Simulation summary

formula & space group & system & method & remark & result \\
\hline
CaAlO2 & Imma & - & DFT (r2SCAN) & - & formation energy per atom -2.76 eV per atom \\
CrRuTe3 & #187 & - & r2SCAN+rVV10 & the magnetic order is undecided & largest atomic magnetic moment 3.23 μ_B; magnetization 0.30 T; unsigned degree of spin polarisation at E_F 11 %; energy by which FM order is favored over the best competing order 0.0 meV per magnetic atom \\
Mn3PdF8 & #65 & - & r2SCAN+U & - & largest atomic magnetic moment 4.27 μ_B; magnetization 0.22 T; energy by which FM order is favored over the best competing order -51 meV per magnetic atom \\
K2Zn7Po4 & #10 & non-spin-polarized & DFT (r2SCAN) & - & volume 27.9 Å^3/atom \\
FrK2As & #225 & - & DFT (r2SCAN) & - & formation energy per atom -0.40 eV per atom \\
Ru2Nb2O5 & P21/m & - & DFT (r2SCAN) & - & ρ 6.16 g/cm³; E_coh per atom 6.47 eV per atom; N(E_F) 0.319 per eV per atom \\
hexagonal close-packed Re & - & - & DFT (r2SCAN) & - & formation energy per atom 0.00 eV per atom \\
V5As2Se4 & Pnnm & - & r2SCAN+rVV10 & - & largest atomic magnetic moment 1.98 μ_B; magnetization 0.00 T; unsigned degree of spin polarisation at E_F 0.00 % \\
WGa & #12 & - & DFT (r2SCAN) & - & ρ 11.58 g/cm³; decomposition energy (negative if stable) 74 meV/atom; E_coh per atom 5.39 eV per atom; N(E_F) 0.23 per eV per atom \\
Nb3VBe4B4 & P-6m2 & - & DFT (r2SCAN) & - & calculated energy gap 0.00 eV \\
SrLa2MoO7 & P21/c & - & hybrid DFT (HSE06) & - & formation energy per atom -2.98 eV per atom \\
Mg2HfRh3 & #164 & - & r2SCAN+DMFT at 600 K with a fixed double counting & - & minimum of the magnetic-ion character at the VBM and at the CBM (DMFT, 0 if gapless or if the gap is set by a wide band) 0.00 % \\